First-principles data

According to PET-OMat-S (machine-learned potential), ordered Sr₀.₅Ca₀.₅FeO₂ (I4/mmm) has a G_Hill of 55.50 GPa, a polycrystalline Young's modulus (Hill) of 140.5 GPa, an elastic stiffness coefficient c11 of 278.5 GPa, an elastic stiffness coefficient c12 of 61.76 GPa, an elastic stiffness coefficient c13 of 27.32 GPa and an elastic stiffness coefficient c33 of 154.8 GPa. At the mBEEF level, Fe2Au6Cu (C2/m) shows a DOS near EF (about ±0.2 eV) of 0.613 states/eV per atom, a spin polarization near EF of -59.06 % and a maximum site-projected spin moment of 3.291 μ_B. According to mBEEF, Co₄CuAg (P4/mmm) has a magnetization M of 1.21 μB/atom. At the HSE level, AuBiTe (C2/c) shows an atomic volume of 29.5 A^3/atom. According to r²SCAN, In7GaAs4Bi4 (Pm) (+0.5% uniaxial strain along [010]) has an energy difference ΔE with respect to the unstrained lattice of 0.141 meV atom⁻¹ and a longitudinal stress in uniaxial tension (+) or compression (−) of 0.278 GPa. At the HSE level, Sr₃Al₃Si₂SbO₁₄ (P321) ((0001) in-plane biaxial strain of +0.75%) shows a unit-cell parameter a of 8.288 Å, a length of lattice vector c of 4.992 Å, a calculated density of 4.170 g/cm^3, a ⟨dNN⟩ of 1.812 Å, a minimum distance from Sb to its nearest neighbors of 1.977 Å and a first-shell Sb bond distance (max.) of 1.977 Å. At the vdW-DF-C09 level, Ru₂RhCo₄Ni (P4/mmm) shows a DOS near EF (about ±0.2 eV) of 1.568 states/eV per atom, a spin polarization near EF of -9.70 % and a maximum site-projected spin moment of 0.532 μ_B. According to RPA@r²SCAN, ScTi₂N₃ (P3̄m1) has a ΔHf of -1.87 eV/atom. According to r²SCAN, ScNbBi (I4/mmm) (using the ScZrBi cell parameters) has a ⟨dNN⟩ of 3.008 Å and an average of the 12 shortest interatomic distances from the Nb site of 3.141 Å. At the r²SCAN level, CdCu₇O₈ (P3m1) shows a DOS near EF (about ±0.4 eV) of 1.037 states/eV per atom. According to vdW-DF2, In₅GaAlN₇ (R3m) has a theoretical E_gap of 0.51 eV. At the GGA-PBEsol level, UPd₂Ge₂ (I4/mmm) (remark: not the ground state) shows a spin polarization near EF of 57.43 %.